Calculated properties

Ga3Al3P5As (P1)
functional: SCAN+rVV10
remark: doubtful: it includes the strain energy of another functional's geometry
mixing enthalpy with respect to C2 Ga6P5As and C2 Al6P5As: 3.889 meV/atom